Simulation summary

crystal, space group, method, remark, enthalpy of formation [eV per atom]
CrAu₇, P4/mmm, PET-OMat-S (machine-learned potential), -, 0.01
PbSnO3, P4/mbm, r2SCAN, -, -1.60
LaAgGe₂Al, I4̄m2, HSE06, doubtful: it includes the strain energy of another functional's geometry, -0.50
Ca₄BiTe₂Br, P2, r2SCAN, -, -1.74